NbVNi4 in Cmmm was studied in rVV10 (remark: doubtful: it includes the strain energy of another functional's geometry), where its excess enthalpy over a mechanical mixture of I4/mmm NbNi2 and I4/mmm VNi2 equals 18.94 meV atom⁻¹.